First-principles data

* WMo3Te6Se2 in P3m1: r2SCAN+rVV10 volume per atom 24.3 Å3/atom
* Fe3 Mn1 V4 in P4/mmm: r²SCAN volume per atom 13.0 Å3/atom
* Ca1 Sb3 in P-1: r2SCAN+rVV10 volume per atom 29.8 Å3/atom
* Ag2 F8 Sr1 Zn1 in P-1: r²SCAN volume per atom 14.1 Å3/atom
* Al4 Mn3 Rh1 in P2/m: r²SCAN volume per atom 13.7 Å3/atom
* Cl1 Rh1 S1 in P3m1: r2SCAN+rVV10 volume per atom 19.1 Å3/atom
* Ba1 La1 O6 Ru1 Zn1 in P1: r²SCAN volume per atom 12.8 Å3/atom
* Al3 Cu2 Ru1 in P4/mmm: r²SCAN volume per atom 13.1 Å3/atom
* Co1 Ni1 Sc1 Zn1 in F-43m: r²SCAN volume per atom 13.4 Å3/atom
* Cr1 Sn2 Zr6 in P-62m: r²SCAN volume per atom 22.2 Å3/atom
* Cs1 P1 Pd1 S4 in I4/mcm: r2SCAN+rVV10 volume per atom 31.6 Å3/atom
* F11 Pu1 Zr2 in Ibam: r²SCAN volume per atom 15.5 Å3/atom
* Hf1 Ni4 Ru1 in F-43m: r²SCAN volume per atom 12.5 Å3/atom
* Ag4 Sc1 Sn1 in P6/mmm: r²SCAN volume per atom 19.4 Å3/atom
* Cr1 Ni3 Pd1 in P-1: r²SCAN volume per atom 12.0 Å3/atom
* Si1 Te2 Zr4 in I4/mcm: r²SCAN volume per atom 22.4 Å3/atom
* Zr4InC2Se in P-6m2: r²SCAN volume per atom 17.5 Å3/atom
* Ag5 Au1 in Cmmm: r²SCAN volume per atom 17.3 Å3/atom
* Br6 Cu1 Sb1 Tl1 in C2: r2SCAN+U+rVV10 volume per atom 32.7 Å3/atom
* I6 S1 Tl2 in Fm-3m: r2SCAN+rVV10 volume per atom 36.5 Å3/atom
* Ir2 K3 O9 Y1 in P6₃/mmc: r²SCAN volume per atom 14.7 Å3/atom
* Ga1 In1 Sn6 in P4/mmm: r²SCAN volume per atom 26.1 Å3/atom
* FePd5 in R32: r²SCAN volume per atom 14.6 Å3/atom
* Mo1 Ti1 V4 in P2₁/m: r²SCAN volume per atom 14.6 Å3/atom